Calculated properties

C2H2 adsorbate on the Al/Co-terminated CoAl(110) facet / detailed balance with unit sticking on optB88-vdW//rev-vdW-DF2 (remark: the same calculation in rev-vdW-DF2 missed its lab check on binding energies) / log10(k_d/s⁻¹) for desorption at 200 °C -13.3 / log10(k_d/s⁻¹) for desorption at 300 °C -8.0 / log10(k_d/s⁻¹) for desorption at 400 °C -4.3
CH3C(NH)NH2 on Co(0001) / detailed balance with unit sticking on r2SCAN+rVV10//rev-vdW-DF2 (remark: the same calculation in rev-vdW-DF2 missed its lab check on binding energies) / log10(k_d/s⁻¹) for desorption at 200 °C 1.9 / log10(k_d/s⁻¹) for desorption at 300 °C 4.8 / log10(k_d/s⁻¹) for desorption at 400 °C 6.9
W(110) slab with adsorbed atomic I / detailed balance with unit sticking on r2SCAN+rVV10//rev-vdW-DF2 (remark: the same calculation in rev-vdW-DF2 missed its lab check on binding energies) / log10(k_d/s⁻¹) for desorption at 200 °C -26.4 / log10(k_d/s⁻¹) for desorption at 300 °C -19.3 / log10(k_d/s⁻¹) for desorption at 400 °C -14.4
BHF2 on Mo(110) / detailed balance with unit sticking on r2SCAN+rVV10//rev-vdW-DF2 (remark: the same calculation in rev-vdW-DF2 missed its lab check on binding energies) / log10(k_d/s⁻¹) for desorption at 200 °C 2.0 / log10(k_d/s⁻¹) for desorption at 300 °C 4.5 / log10(k_d/s⁻¹) for desorption at 400 °C 6.3
CH3NCH2 adsorbate on the Al/Sc-terminated Al3Sc(111) facet / detailed balance with unit sticking on rev-vdW-DF2 (remark: this method missed its lab check on binding energies) / log10(k_d/s⁻¹) for desorption at 200 °C -3.4 / log10(k_d/s⁻¹) for desorption at 300 °C 0.3 / log10(k_d/s⁻¹) for desorption at 400 °C 2.8
CH2CHCHO on Cu(111) / detailed balance with unit sticking on r2SCAN+rVV10//rev-vdW-DF2 (remark: the same calculation in rev-vdW-DF2 missed its lab check on binding energies) / log10(k_d/s⁻¹) for desorption at 200 °C 4.4 / log10(k_d/s⁻¹) for desorption at 300 °C 6.7 / log10(k_d/s⁻¹) for desorption at 400 °C 8.3
adsorbed H2O on Si-terminated NiSi2(111) / detailed balance with unit sticking on optB88-vdW//rev-vdW-DF2 (remark: the same calculation in rev-vdW-DF2 missed its lab check on binding energies) / log10(k_d/s⁻¹) for desorption at 200 °C 12.9 / log10(k_d/s⁻¹) for desorption at 300 °C 13.1 / log10(k_d/s⁻¹) for desorption at 400 °C 13.3
CH3CH2CH2CH3 on Rh(211) / detailed balance with unit sticking on rev-vdW-DF2 (remark: this method missed its lab check on binding energies) / log10(k_d/s⁻¹) for desorption at 200 °C 8.5 / log10(k_d/s⁻¹) for desorption at 300 °C 9.7 / log10(k_d/s⁻¹) for desorption at 400 °C 10.5
c-CH(SiCl3)CHCHCHCH adsorbed on the Si-terminated h-MoSi2(10-11) surface / detailed balance with unit sticking on rev-vdW-DF2 (remark: this method missed its lab check on binding energies) / log10(k_d/s⁻¹) for desorption at 200 °C 4.7 / log10(k_d/s⁻¹) for desorption at 300 °C 7.1 / log10(k_d/s⁻¹) for desorption at 400 °C 8.8
AlCl3 on Ru(0001) / detailed balance with unit sticking on rev-vdW-DF2 (remark: this method missed its lab check on binding energies; some starts fell apart, so it may be short-lived) / log10(k_d/s⁻¹) for desorption at 200 °C -7.7 / log10(k_d/s⁻¹) for desorption at 300 °C -3.6 / log10(k_d/s⁻¹) for desorption at 400 °C -0.7
NO on Ni(111) / detailed balance with unit sticking on r2SCAN+rVV10//rev-vdW-DF2 (remark: the same calculation in rev-vdW-DF2 missed its lab check on binding energies) / log10(k_d/s⁻¹) for desorption at 200 °C -9.8 / log10(k_d/s⁻¹) for desorption at 300 °C -5.2 / log10(k_d/s⁻¹) for desorption at 400 °C -2.0
AlCpI2 adsorbed on Al-terminated θ-CuAl2(001) / detailed balance with unit sticking on rev-vdW-DF2 (remark: this method missed its lab check on binding energies; an adsorbate has partly split) / log10(k_d/s⁻¹) for desorption at 200 °C -5.0 / log10(k_d/s⁻¹) for desorption at 300 °C -1.3 / log10(k_d/s⁻¹) for desorption at 400 °C 1.4
SiH3CH3 adsorbed on the Si-terminated C54 TiSi2(111) surface / detailed balance with unit sticking on r2SCAN+rVV10//rev-vdW-DF2 (remark: the same calculation in rev-vdW-DF2 missed its lab check on binding energies) / log10(k_d/s⁻¹) for desorption at 200 °C 11.3 / log10(k_d/s⁻¹) for desorption at 300 °C 12.0 / log10(k_d/s⁻¹) for desorption at 400 °C 12.4
I2 adsorbed on Al-terminated γ-TiAl(110) / detailed balance with unit sticking on optB88-vdW//rev-vdW-DF2 (remark: the same calculation in rev-vdW-DF2 missed its lab check on binding energies) / log10(k_d/s⁻¹) for desorption at 200 °C 1.7 / log10(k_d/s⁻¹) for desorption at 300 °C 4.0 / log10(k_d/s⁻¹) for desorption at 400 °C 5.6
SiHI3 adsorbed on Ru/Si-terminated CsCl-type RuSi(110) / detailed balance with unit sticking on optB88-vdW//rev-vdW-DF2 (remark: the same calculation in rev-vdW-DF2 missed its lab check on binding energies) / log10(k_d/s⁻¹) for desorption at 200 °C 6.0 / log10(k_d/s⁻¹) for desorption at 300 °C 7.9 / log10(k_d/s⁻¹) for desorption at 400 °C 9.2
adsorbed CH3NH2 on Al-terminated RuAl(100) / detailed balance with unit sticking on RPBE//rev-vdW-DF2 (remark: the same calculation in rev-vdW-DF2 missed its lab check on binding energies; the program warned about an electronic state) / log10(k_d/s⁻¹) for desorption at 200 °C 10.9 / log10(k_d/s⁻¹) for desorption at 300 °C 11.8 / log10(k_d/s⁻¹) for desorption at 400 °C 12.5
AlCpI2 adsorbed on Al/Ir-terminated IrAl(110) / detailed balance with unit sticking on rev-vdW-DF2 (remark: this method missed its lab check on binding energies; some starts fell apart, so it may be short-lived) / log10(k_d/s⁻¹) for desorption at 200 °C -18.7 / log10(k_d/s⁻¹) for desorption at 300 °C -12.0 / log10(k_d/s⁻¹) for desorption at 400 °C -7.3
Mo(PF3)6 adsorbate on the mixed molybdenum/nitrogen termination of beta-Mo2N(001) / detailed balance with unit sticking on optB88-vdW//rev-vdW-DF2 (remark: the same calculation in rev-vdW-DF2 missed its lab check on binding energies) / log10(k_d/s⁻¹) for desorption at 200 °C 10.0 / log10(k_d/s⁻¹) for desorption at 300 °C 11.3 / log10(k_d/s⁻¹) for desorption at 400 °C 12.2
adsorbed MoO2Br on Si-terminated Mo3Si(110) / detailed balance with unit sticking on optB88-vdW//rev-vdW-DF2 (remark: the same calculation in rev-vdW-DF2 missed its lab check on binding energies) / log10(k_d/s⁻¹) for desorption at 200 °C -26.5 / log10(k_d/s⁻¹) for desorption at 300 °C -18.6 / log10(k_d/s⁻¹) for desorption at 400 °C -13.1
Al(C2H5)2Cp adsorbed on Al/Rh-terminated RhAl(110) / detailed balance with unit sticking on rev-vdW-DF2 (remark: this method missed its lab check on binding energies) / log10(k_d/s⁻¹) for desorption at 200 °C -6.5 / log10(k_d/s⁻¹) for desorption at 300 °C -1.8 / log10(k_d/s⁻¹) for desorption at 400 °C 1.5
SiI4 adsorbate on the Co/Si-terminated CoSi(100) facet / detailed balance with unit sticking on optB88-vdW//rev-vdW-DF2 (remark: the same calculation in rev-vdW-DF2 missed its lab check on binding energies; an adsorbate has partly split) / log10(k_d/s⁻¹) for desorption at 200 °C -19.7 / log10(k_d/s⁻¹) for desorption at 300 °C -13.4 / log10(k_d/s⁻¹) for desorption at 400 °C -9.0
HMe-amd adsorbed on Si-terminated IrSi(011) (axes b < a < c), HMe-amd: N,N'-dimethylacetamidine / detailed balance with unit sticking on rev-vdW-DF2 (remark: this method missed its lab check on binding energies) / log10(k_d/s⁻¹) for desorption at 200 °C -4.8 / log10(k_d/s⁻¹) for desorption at 300 °C -0.8 / log10(k_d/s⁻¹) for desorption at 400 °C 1.9
BH2OC(CF3)(CHC(CF3)(O))(ads) on Ir(211) / detailed balance with unit sticking on r2SCAN+rVV10//rev-vdW-DF2 (remark: the same calculation in rev-vdW-DF2 missed its lab check on binding energies; a bond is so stretched that an adsorbate may be little more than its pieces; some starts fell apart, so it may be short-lived) / log10(k_d/s⁻¹) for desorption at 200 °C -18.3 / log10(k_d/s⁻¹) for desorption at 300 °C -11.9 / log10(k_d/s⁻¹) for desorption at 400 °C -7.5
adsorbed Al(CH3)3 on Al-terminated Al3Ti(110) / detailed balance with unit sticking on rev-vdW-DF2 (remark: this method missed its lab check on binding energies; some starts fell apart, so it may be short-lived) / log10(k_d/s⁻¹) for desorption at 200 °C 8.8 / log10(k_d/s⁻¹) for desorption at 300 °C 10.4 / log10(k_d/s⁻¹) for desorption at 400 °C 11.5